Calculated properties

When the reaction 1/2 Br2(g) → Br(surface) on Ag(111) + 6.9 Br/nm² (adsorbed on the bare surface) (0.86 nm² cell) is calculated with RPBE//r²SCAN+rVV10 (remark: r2SCAN+rVV10 missed its lab check; a rebuilt layer, which a real surface needn't reach), the average ΔE of reaction over the coverage range from zero to the present coverage is -0.90 eV and the mean energy change of the reaction on going from 4.6 nm⁻² to this coverage is -0.37 eV.
When the reaction Al-N-H* + TaCl5 → Al-N-TaCl4* + HCl (next cycle's ligand exchange; following N-H* + AlMe3 → N-AlMe2* + CH4 and then N-AlMe2* + NH3 → N-AlMe(NH2)* + CH4 and then N-AlMe(NH2)* + NH3 → N-Al(NH2)2* + CH4; the grafted Al is bonded to one N and two NH2 of the surface) on β-Si3N4(0001) with 6.0 NH2 and 6.0 NH per nm² (1.50 nm² cell) is calculated with r²SCAN+rVV10 (remark: this method missed its lab check on barriers; a higher saddle may lie on the way), the ETS relative to the separated reactants is -1.57 eV and the ΔE‡_rev (from an intermediate) is 0.24 eV.